DFT results

Compound; Case; Functional; Remark; Isotropic hyperfine constant a_iso of ¹³⁹La [MHz]; Anisotropic HF constant b of ¹³⁹La (defined by A∥ = a + 2b) [MHz]
hexagonal lanthana; F_O–V_O pair, charge -1, spin 1, on the O site with 6 La at a mean 2.73 Å and the O site with 4 La at a mean 2.39 Å, about Cs symmetry, nucleus: La with 7 O at 2.32 to 2.75 Å, 6.62 Å from the atom with the most spin, mean of 2 alike; PBEsol on HSE06 geometries; "hardly checked against measurements for such a metal; the orbital term is left out, and may be large; the isotropic part lacks core polarization"; 8.52; -0.17